| Compound | Space group | System | Functional | Remark | ρ_film (5 nm, 295 K) [μΩ cm] | ρ_film (10 nm, 295 K) [μΩ cm] | ρ_film (20 nm, 295 K) [μΩ cm] | ρ_film (50 nm, 295 K) [μΩ cm] |
|---|---|---|---|---|---|---|---|---|
| YPd2Si2 | I4/mmm | averaged over orientations, single crystal with fully diffuse surfaces | r2SCAN+SOC + a Boltzmann size-effect model | not checked against measurements; its bulk resistivity comes from a calculation that missed its lab check | 29.8 | 23.4 | 20.0 | 18.1 |